Calculated properties

SOGGA predicts that CaMgTi2O6 (space group R3) has an excess enthalpy over a mechanical mixture of R-3 MgTiO3 and R-3 CaTiO3 of 6.025 meV per atom.